Simulation summary

compound	space group	system	functional	remark	net spin magnetisation per cell [μB]	maximum local spin moment [μB]
ordered W0.5Mo0.5S1.75Se0.25	#156	vanadium at the molybdenum position (next to 3 S and 3 Se), 16.7% V-doped	vdW-DF-C09	doubtful	0.204	0.097
Sr2NCl (strontium nitride chloride)	#166	neutral chlorine monovacancy, biaxially strained by +1% in the (0001) plane, cell of 28 atoms	DFT (PBEsol)	-	1	0.017
Al1 La1 O6 Y2	#146	strontium at the yttrium position (site 1 of 2), substitution level 1/6	DFT (PBEsol)	-	1	0.119
In3Ga5N8	P3m1	Zn substituting for In (site 2 of 3), 16.7% Zn	DFT (PBE)	doubtful	0.215	0.119
Ce1 Ir2 Si2	#129	neutral silicon monovacancy (4-fold site), 30-site supercell	optB88-vdW	-	2.532	0.453
Al1 K1 O4 Si1	#159	indium at the silicon position, substitution level 1/6	DFT (r2SCAN)	-	1.001	0.142
CoF2 (cobalt(II) fluoride)	#136	neutral cobalt monovacancy, biaxially strained by -1.6% in the (001) plane, cell of 24 atoms	DFT (PBEsol)	-	23	2.789
Mg8 N1 O7	#139	widely separated impurity pair	SCAN	-	2	0.533